compound  space group  experimental value  theory  remark  ω$_{max}$(Γ) [cm^-1]
FeCuN  P4/nmm, no. 129  -  HSE06 hybrid DFT  without LO-TO splitting  529
TiO$_2$  Pna2$_1$, no. 33  TiO2 (rutile, P42/mnm): highest zone-centre phonon = 826 cm⁻¹ (single crystal, B2g mode)  r2SCAN meta-GGA  without LO-TO splitting  1010